Simulation summary

At the r2SCAN meta-GGA level, GdAuAl4Ge2 (R-3m) shows a shear modulus μ of 53.5 GPa, an elastic modulus (E) of 134 GPa, a Poisson's ratio ν of 0.25, a mass density of 6.33 g/cm³, a bulk modulus of 90.4 GPa and a universal anisotropy index A^U of 0.25.